Compound	Space group	Case	Functional	Remark	Result
monoclinic In2SbSe	C2/m	-	PET-MAD-S 1.6 (machine-learned potential)	-	Voigt–Reuss–Hill shear modulus 30.23 GPa; Young's modulus E in the Hill approximation 76.46 GPa; polycrystalline Poisson's ratio ν (Hill average) 0.265; polycrystalline longitudinal sound velocity 3.741 km/s; vt (polycrystal) 2.116 km/s; θD from elastic constants 235.1 K
monoclinic KNaLi4Ag2I8	Cm	-	DFT (r2SCAN)	-	effective mass of electrons 0.37 mₑ
trigonal Sn3PtS8	P-3m1	-	r²SCAN+D3(BJ)-ATM+SOC	-	calculated band gap 1.7 eV
V2AlC MAX phase	-	Cl at the C position, 1 in 8	DFT (r2SCAN)	-	density of states within about 0.4 eV of the Fermi energy 0.577 states/eV per atom
ScCoPtGa	F-43m	-	DFT (r2SCAN)	-	magnetization M 0.3 Bohr magnetons per atom
orthorhombic TiTaNi2Si2	Amm2	-	DFT (LDA)	-	calculated band gap 0.0 eV
Fe6Co5Ni	-	(10-10) film, about 10 Å thick ({211} on the underlying cubic axes)	hybrid DFT (HSE06)	-	density of states within about 0.2 eV of the Fermi energy 0.168 states/eV per atom; spin polarization ratio near the Fermi energy 31.29 %; maximum local spin moment 3.410 μ_B
orthorhombic SrFe2OSe2	Pmmn	-	PBEsol+DMFT	not the ground state	largest screened d-shell local moment in the paramagnetic phase 3.788 μ_B; largest equal-time local magnetic moment of any d shell 3.821 μ_B
tetragonal CdAl2Te4	P-42m	Mg at the Al position, 1 in 8	DFT (r2SCAN)	-	length of lattice vector a 5.997 Å; c lattice constant 6.461 Å; mean dopant–neighbour distance over the 4 closest atoms 2.803 Å; volume change per atom 0.882 %
tetragonal ZrFe4Si2	P42/mnm	-	MACE-MPA-0 (machine-learned potential)	-	average volume per atom 13 Å^3/atom
tetragonal Mn2FeB2	P4/mbm	(101)-oriented surface, 6.4 Å film	HISS	-	magnetization M 1.8 Bohr magnetons per atom
tetragonal VCo2Ga3	P4/mmm	(110)-oriented surface, 3.9 Å film	DFT (r2SCAN)	-	density of states within about 0.2 eV of the Fermi energy 0.755 states/eV per atom
rhombohedral MgCdZn3Te5	R3m	(11-20)-oriented surface, 8.8 Å film	vdW-DF2	-	calculated direct band gap 1.585 eV
orthorhombic HfZr3N2	Amm2	(010)-oriented surface, 15.2 Å film	hybrid DFT (HSE06)	doubtful: it includes the strain energy of another functional's geometry	surface energy σ 2.3 J/m^2
monoclinic Pd3NiSiGe3	Pm	-	PET-OMat-S (machine-learned potential)	-	average volume per atom 16 Å^3/atom
tetragonal Nb5VNi2	P-4m2	-	DFT (r2SCAN)	-	vt (polycrystal) 3.171 km/s; θD from elastic constants 421.8 K
trigonal Hf3TiSe4Te4	P3m1	Sc at the Hf position (next to 3 Se and 3 Te), 1 in 9	r²SCAN+D3(BJ)	-	substitution energy -0.5 eV
monoclinic Ge3SSeTe	Cm	-	HSEsol	-	calculated direct band gap 0.551 eV
Hf3ZrC4	P4/mmm	neutral H interstitial, 32-atom cell	DFT (r2SCAN)	-	density of states within about 0.4 eV of the Fermi energy 0.128 states/eV per atom
monoclinic V2Se3	Cm	-	DFT (r2SCAN)	without LO-TO splitting	highest phonon wavenumber at q = 0 (without LO–TO splitting) 351 1/cm
tetragonal RuRhNi2Al4	P4/mmm	Ag at the Ru position, 1 in 4	DFT (LDA)	-	density of states within about 0.4 eV of the Fermi energy 0.454 states/eV per atom
monoclinic Mg2Ga2AlVS6Se2	Cm	-	DFT (r2SCAN)	-	onset energy of strong light absorption (abs. coeff. 10/μm) 3.006 eV; reflectivity R(λ = 589 nm) 17.59 %; RI at 589 nm 2.440; optical extinction coefficient at a wavelength of 589 nm 0.093; RI at 193 nm 2.444; optical extinction coefficient at a wavelength of 193 nm 1.405
tetragonal MgWPd6	P4/mmm	neutral Pd vacancy defect (next to 2 Mg, 8 Pd and 2 W), 32-atom cell, from the pure elements	r²SCAN+SOC	doubtful: it includes the strain energy of another functional's geometry	ΔEf 2.0 eV
tetragonal Ga4PAsSb2	I-4	S at the P position, 1 in 4	hybrid DFT (HSE06)	-	calculated largest energy gap near the Fermi level 0.990 eV; calculated E_LUMO − E_HOMO 0.000 eV